{"compound": "orthorhombic dicalcium silicide", "space_group": "Pnma, orthorhombic", "expt.": "band gap 0.9 eV (298 K, from conductivity slope or optical absorption edge, not stated which)", "method": "DD-RSH-CAM", "calculated band-gap energy [eV]": 0.67}
{"compound": "Pb2HgO2Cl2", "space_group": "C2/m, monoclinic", "method": "HSE06 hybrid DFT", "calculated band-gap energy [eV]": 3.19}
{"compound": "tetragonal beta-bismuth oxide", "expt.": "band gap 2.58 eV (β, tetragonal)", "method": "r²SCAN+rVV10", "calculated band-gap energy [eV]": 1.94}
{"compound": "Zr5VSb3", "space_group": "P63/mcm, hexagonal", "method": "r2SCAN meta-GGA", "calculated band-gap energy [eV]": 0.00}
{"compound": "Rb2PdI6", "space_group": "Fm-3m", "method": "HSE06 hybrid DFT", "calculated band-gap energy [eV]": 0.38}
{"compound": "cobalt ferrite", "space_group": "P4122, tetragonal", "method": "HSE06 hybrid DFT", "calculated band-gap energy [eV]": 2.86}
{"compound": "Ca2Sc2CSb2", "space_group": "I4/mmm, tetragonal", "method": "r²SCAN+rVV10", "calculated band-gap energy [eV]": 0.00}
{"compound": "Na3MgSbTe", "space_group": "R3m", "method": "an optimally tuned hybrid with spin-orbit coupling", "calculated band-gap energy [eV]": 2.24}
{"compound": "CoFe2Se4", "space_group": "I-4, tetragonal", "method": "r2SCAN meta-GGA", "calculated band-gap energy [eV]": 0.42}
{"compound": "YPdIn", "space_group": "Pnma, orthorhombic", "method": "DFT (PBE)", "calculated band-gap energy [eV]": 0.00}
{"compound": "WBr2Cl4", "space_group": "C2/m, monoclinic", "method": "HSEsol", "calculated band-gap energy [eV]": 2.19}
{"compound": "Rb2Sr2NF3", "space_group": "R-3m, rhombohedral", "system": "start: HSE06", "method": "GW (G0W0 from HSE06)", "calculated band-gap energy [eV]": 3.11}
{"compound": "Mg3B4O9", "space_group": "C2/c, monoclinic", "method": "PBE0", "calculated band-gap energy [eV]": 7.77}
{"compound": "trigonal rubidium hexafluorogermanate", "method": "PBE0", "calculated band-gap energy [eV]": 9.33}
{"compound": "tetragonal sodium tantalate", "space_group": "P4/mbm, tetragonal", "expt.": "NaTaO3 (perovskite): band gap 4.0 eV (approximate value)", "method": "HSE06 hybrid DFT", "calculated band-gap energy [eV]": 3.79}
{"compound": "GdHTe", "space_group": "P63/mmc", "method": "r2SCAN meta-GGA", "calculated band-gap energy [eV]": 1.99}
{"compound": "TlCuTiTe3", "space_group": "P21/m, monoclinic", "method": "HSE06 hybrid DFT", "calculated band-gap energy [eV]": 0.45}
{"compound": "aluminum arsenite", "space_group": "P-31m, trigonal", "method": "HSE06 hybrid DFT", "calculated band-gap energy [eV]": 5.31}
{"compound": "NbReO4Cl4", "space_group": "C2, monoclinic", "method": "r²SCAN+rVV10", "calculated band-gap energy [eV]": 1.42}
{"compound": "cesium permanganate", "space_group": "R3m, rhombohedral", "system": "non-spin-polarized", "method": "r2SCAN meta-GGA", "calculated band-gap energy [eV]": 2.23}
{"compound": "NaNi3O6Br", "space_group": "P3, trigonal", "method": "r²SCAN+rVV10", "calculated band-gap energy [eV]": 0.41}
{"compound": "Ba2CdTe2Cl2", "space_group": "P-4m2, tetragonal", "method": "HSE06 hybrid DFT", "calculated band-gap energy [eV]": 2.21}
{"compound": "BiAlO3", "space_group": "Cm, monoclinic", "method": "DD-r²SCANH with spin-orbit coupling", "calculated band-gap energy [eV]": 3.34}
{"compound": "Ta3W2Si3C", "space_group": "P63/mcm, hexagonal", "method": "DFT (PBE)", "calculated band-gap energy [eV]": 0.00}
{"compound": "MoSCl", "space_group": "P-1, triclinic", "method": "rev-vdW-DF2", "calculated band-gap energy [eV]": 0.56}
{"compound": "CsCd2ScTe4", "space_group": "P3m1, trigonal", "method": "HSE06 hybrid DFT", "calculated band-gap energy [eV]": 1.82}
{"compound": "Ta3MoB4", "space_group": "Pmm2, orthorhombic", "method": "r2SCAN meta-GGA", "calculated band-gap energy [eV]": 0.00}
{"compound": "La2NiTiO6", "space_group": "P21/c", "method": "r²SCAN+U", "calculated band-gap energy [eV]": 3.49}
{"compound": "NSe2Cl3", "space_group": "P-1, triclinic", "method": "HSE06 hybrid DFT", "calculated band-gap energy [eV]": 1.88}
{"compound": "phosphonitrilic chloride", "space_group": "Ama2, orthorhombic", "method": "HSE06 hybrid DFT", "calculated band-gap energy [eV]": 5.26}
{"compound": "TlLuF4", "space_group": "Pnma, orthorhombic", "method": "HSE06 hybrid DFT", "calculated band-gap energy [eV]": 3.88}
{"compound": "TbCoGa5", "space_group": "P4/mmm, tetragonal", "method": "DFT (PBE)", "remark": "4f levels left out", "calculated band-gap energy [eV]": 0.00}